Q: What does r²SCAN+rVV10//rev-vdW-DF2 give for the reaction AlH(N(CH3)3)* → AlH* + N(CH3)3* on Al/Co-terminated CoAl(110) (remark: the same calculation in rev-vdW-DF2 missed its lab check; the slab's lower magnetic state isn't used; further bonds break past the saddle)?
A: The forward activation barrier from the adsorbed reactant is 1.52 eV.

Task: estimate the rev-vdW-DF2 result for the reaction IrH* → Ir* + H* on Si-terminated IrSi(011) (axes b < a < c) (remark: this method missed its lab check).
Answer: forward activation barrier from the adsorbed reactant 0.75 eV

Q: What does RPBE//rev-vdW-DF2 give for CH₂NH dissociation into CH₂ and NH on the Si-terminated (011) surface of MnP-type RhSi (lattice axes b < a < c)?
A: The forward activation barrier from the adsorbed reactant is 1.57 eV and the ETS relative to the gas-phase reactant is 0.77 eV.

Q: What does rev-vdW-DF2 give for splitting of CH₂C(O)CHCC* into co-products CCCHCO* and CH₂* on the (10-11) face of ruthenium (remark: this method missed its lab check)?
A: The forward activation barrier from the adsorbed reactant is 0.98 eV.

Q: What does optB88-vdW//rev-vdW-DF2 give for the reaction HCl* → Cl* + H* on Ni/Si-terminated NiSi(010) (axes b < a < c) (remark: the same calculation in rev-vdW-DF2 missed its lab check)?
A: The forward activation barrier from the adsorbed reactant is 0.09 eV and the ETS relative to the gas-phase reactant is -0.16 eV.

Q: What does RPBE//rev-vdW-DF2 give for the reaction CH2* → CH* + H* on Mo/Si-terminated tetragonal MoSi2(110)?
A: The forward activation barrier from the adsorbed reactant is 0.20 eV.

Q: What does r²SCAN+rVV10//rev-vdW-DF2 give for the reaction Mo(C6H6)(CO)* → Mo(C6H6)* + CO* on Mo(110) precovered with 8.0 O per nm² (1.12 nm² cell) (remark: the same calculation in rev-vdW-DF2 missed its lab check on clean surfaces' barriers; the layer rearranges into a higher form than its reference, and a lower one may exist; the barrier may be too high, as the path starts above the reactants' lowest state)?
A: The forward activation barrier from the adsorbed reactant is 1.17 eV.

Task: estimate the r²SCAN+rVV10//rev-vdW-DF2 result for the reaction Ti(CH3CH(CH3)O)2(NH2)* → Ti(CH3CH(CH3)O)(NH2)* + CH3CH(CH3)O* on N/Ti-terminated TiN(100) (remark: the same calculation in rev-vdW-DF2 missed its lab check).
Answer: forward activation barrier from the adsorbed reactant 1.46 eV

Q: What does optB88-vdW//rev-vdW-DF2 give for the reaction BHOC(CF3)(CHC(CF3)(O))* → hfac* + BH* on Rh(211) (hfac: hexafluoroacetylacetonate) (remark: the same calculation in rev-vdW-DF2 missed its lab check; further bonds break past the saddle)?
A: The forward activation barrier from the adsorbed reactant is 0.74 eV.

Task: estimate the optB88-vdW//rev-vdW-DF2 result for the reaction Al(CH3)3* → Al(CH3)2* + CH3* on Al-terminated RuAl(100) precovered with 2.5 acac per nm² (1.61 nm² cell, acac: acetylacetonate) (remark: the same calculation in rev-vdW-DF2 missed its lab check on clean surfaces' barriers).
Answer: forward activation barrier from the adsorbed reactant 1.56 eV and ETS relative to the gas-phase reactant -0.15 eV

Q: What does optB88-vdW//rev-vdW-DF2 give for the reaction Ta((CH3)3CN)(N(CH3)2)3(NH2)* → Ta((CH3)3CN)(HN(CH3)2)(N(CH3)2)2(NH)* on N-terminated ε-TaN(10-11) (remark: the same calculation in rev-vdW-DF2 missed its lab check)?
A: The forward activation barrier from the adsorbed reactant is 1.33 eV.

Task: estimate the r²SCAN+rVV10//rev-vdW-DF2 result for the reaction AlH2(N(CH3)3)* → AlH2* + N(CH3)3* on Al/Ni-terminated NiAl(110) (remark: the same calculation in rev-vdW-DF2 missed its lab check).
Answer: forward activation barrier from the adsorbed reactant 0.81 eV